Calculated properties

| formula | space group | experiment | theory | calculated E$_{gap}$ [eV] |
|---|---|---|---|---|
| Rb$_3$OBr | Pm-3m | - | HSE06 | 1.61 |
| LaRhSb | Pnma | band gap = 0 eV (a metal, no gap) | r²SCAN | 0.00 |